Computed values

Crystal, Space group, System, expt., Theory, Remark, Result
orthorhombic MgSiN2, Pna21, "neutral N vacancy (site 1 of 2), 32-atom cell, from the pure elements", -, r2SCAN+rVV10, doubtful: it includes the strain energy of another functional's geometry, E_form 6.00 eV
In1 Sb1, -, "(110)-oriented film, t ≈ 9 Å, outermost Sb atoms replaced with P", -, DFT-LDA, -, theoretical energy gap 0.51 eV
rock-salt LiCl, -, "Ag_Li defect, 1 in every 27 substituted", "undoped LiCl (NaCl structure, Fm-3m): band gap = 9.3 eV", r²SCAN, -, theoretical width of the largest electronic gap close to EF 5.130 eV; theoretical E_gap (HOMO-LUMO) 5.130 eV
(111) fluorite-type CoSi₂ surface, -, 15.3 Å thick film, CoSi2 (Fm-3m): work function = 4.55 eV (polycrystal), DFT-LDA, -, WF 5.27 eV
ordered Ge₀.₅SiSn₀.₅C, "I4̄m2, No. 119", "neutral V_Ge defect, 54-atom supercell", -, GGA-PBEsol, -, electronic DOS in a window of about ±0.4 eV centered on the Fermi energy 0.138 states/eV per atom
(110) Mo2 Nb2 W1 surface, "C2/m, No. 12", 4.2 Å thick film, -, GGA-PBE, doubtful: it includes the strain energy of another functional's geometry, surface energy σ 2.74 J m⁻²
Al1 As1 Ga2 P2, "P3m1, No. 156", -, -, rSCAN, -, harmonic mean of the directional hole effective masses 0.255 m0
MnNi2Pd3Ge3, Amm2, -, -, GGA-PBEsol, -, electronic DOS in a window of about ±0.4 eV centered on the Fermi energy 0.387 states/eV per atom; degree of spin polarisation around EF -27.36 %; maximum local spin moment 3.568 μ_B; energy relative to the composition-weighted average of MnPdGe and NiPdGe in their P6̄2m forms 14.68 meV atom⁻¹
rutile-type IrO₂, -, "Fe_Ir defect, 1 in every 8 substituted", -, GGA-PBEsol, -, unit-cell parameter a 4.462 angstrom; length of lattice vector c 3.128 angstrom; average distance from the impurity site to the 6 nearest atoms 1.911 angstrom; relative change in mean atomic volume -2.165 %
Al3 B3 Ga1 In1 N8, "Pm, No. 6", -, -, GGA-PBEsol, -, maximum zone-centre phonon frequency ω_max of the modelled cell 1088 cm⁻¹; harmonic mean of the directional hole effective masses 0.709 m0
ordered Ta₀.₅Nb₀.₅WS₄, "P1, No. 1", -, -, DFT-LDA, -, electronic DOS in a window of about ±0.4 eV centered on the Fermi energy 0.419 states/eV per atom
ordered InP₀.₂₅As₀.₇₅, "R3m, No. 160", -, -, GGA-PBEsol, -, unit-cell parameter a 4.271 angstrom; length of lattice vector c 41.81 angstrom
(110) Ag surface, -, 5.7 Å thick film, -, DFT-LDA, -, Fermi-level density of states 0.319 states/eV per atom
Au2 Cu1 Sn3, "P3̄1m, No. 162", "Ga_Au defect (site 1 of 3), 8.33% Ga-doped", -, GGA-PBE, -, electronic DOS in a window of about ±0.4 eV centered on the Fermi energy 0.383 states/eV per atom
Mn1 P1 S3, -, "neutral P_Mn defect in a sheet, 30-atom supercell", -, GGA-PBE, not the ground state, vertical distance between the top and bottom atoms 3.262 angstrom; average nearest-neighbor outward relaxation at the defect site -0.079 angstrom; maximum host-atom displacement 0.080 angstrom
Cd1 O3 Zn2, "Imm2, No. 44", -, -, PBE0@PBE, -, theoretical energy gap 2.36 eV